compound; symmetry; theory; result
ZnCoGeO4; P4122; r²SCAN+U and HSE06; "largest longitudinal e 0.00 C/m²; largest longitudinal d 0.0 pC/N; largest shear d 0.2 pC/N; size of hydrostatic d 0.0 pC/N; largest longitudinal g 0.0 mV m/N; largest thickness coupling k2 0.0 %"
MnGa2TeSe3; P1; r²SCAN+rVV10 and PBEsol+U; "largest longitudinal e 0.13 C/m²; largest longitudinal d 2.1 pC/N; largest shear d 4.8 pC/N; size of hydrostatic d 0.3 pC/N; largest longitudinal g 22.4 mV m/N; largest thickness coupling k2 0.2 %"
BiO2; Pmc21; r²SCAN; "largest longitudinal e 0.31 C/m²; largest longitudinal d 10.4 pC/N; largest shear d 22.1 pC/N; largest longitudinal g 85.6 mV m/N; largest shear thickness coupling k2 3.3 %; largest clamped film e31f 0.30 C/m²"
half-Heusler ZrIrAs; -; r²SCAN; "largest longitudinal e 0.32 C/m²; largest longitudinal d 2.1 pC/N; largest shear d 3.7 pC/N; size of hydrostatic d 0.0 pC/N; largest longitudinal g 10.7 mV m/N; largest thickness coupling k2 0.2 %"
MoO3; P63; r²SCAN; "largest longitudinal e 2.80 C/m²; largest longitudinal d 26.3 pC/N; largest shear d 61.3 pC/N; size of hydrostatic d 12.9 pC/N; largest longitudinal g 109 mV m/N; largest thickness coupling k2 30.0 %"
CsBrO3; R3m; r²SCAN; "largest longitudinal e 0.33 C/m²; largest longitudinal d 13.9 pC/N; largest shear d 25.4 pC/N; size of hydrostatic d 10.7 pC/N; largest longitudinal g 264 mV m/N; largest thickness coupling k2 7.2 %"
Mg2TeSe; P3m1; r²SCAN+rVV10 and r²SCAN; "largest longitudinal e 0.42 C/m²; largest longitudinal d 10.1 pC/N; largest shear d 15.0 pC/N; size of hydrostatic d 1.1 pC/N; largest longitudinal g 140 mV m/N; largest thickness coupling k2 3.7 %"
Mg5Te4Se; P3m1; r²SCAN+rVV10 and r²SCAN; "largest longitudinal e 0.34 C/m²; largest longitudinal d 8.9 pC/N; largest shear d 13.0 pC/N; size of hydrostatic d 0.6 pC/N; largest longitudinal g 125 mV m/N; largest thickness coupling k2 2.6 %"
CaLaFeSnO6; Pc; r²SCAN+U and HSE06; "largest longitudinal e 0.21 C/m²; largest longitudinal d 1.6 pC/N; largest shear d 2.6 pC/N; size of hydrostatic d 0.5 pC/N; largest longitudinal g 8.2 mV m/N; largest thickness coupling k2 0.1 %"
NdP3O9; C2221; r²SCAN; "largest longitudinal e 0.02 C/m²; largest longitudinal d 0.7 pC/N; size of hydrostatic d 0.0 pC/N; largest thickness coupling k2 0.0 %; largest shear thickness coupling k2 0.3 %; largest clamped film e31f 0.12 C/m²"
MgGa2Te4; I-42m; r²SCAN+rVV10 and r²SCAN; "largest longitudinal e 0.13 C/m²; largest longitudinal d 2.7 pC/N; largest shear d 4.9 pC/N; size of hydrostatic d 0.0 pC/N; largest longitudinal g 28.5 mV m/N; largest thickness coupling k2 0.3 %"
orthorhombic ZnSiN2; Pna21; r²SCAN; "largest longitudinal e 0.73 C/m²; largest longitudinal d 2.2 pC/N; largest shear d 3.3 pC/N; size of hydrostatic d 0.3 pC/N; largest longitudinal g 24.5 mV m/N; largest thickness coupling k2 1.3 %"